* Cd3ZnS2Se2(010) (space group #38), 10.5-Å-thick slab: DFT-PBEsol γ_surf 0.3 J/m^2